| Compound | Case | Functional | Remark | Static isotropic electronic polarizability α_iso [Å³] |
|---|---|---|---|---|
| gaseous TaCl(NH2) | name: amidochlorotantalum | ωB97M-V without VV10//ωB97X-D3(BJ) | not checked against measurements; a ground state's spin is unsure; spin-contaminated | 12.2 |
| gaseous HfFCl | name: chlorofluorohafnium | ωB97M-V without VV10//ωB97X-D3(BJ) | not checked against measurements | 11.3 |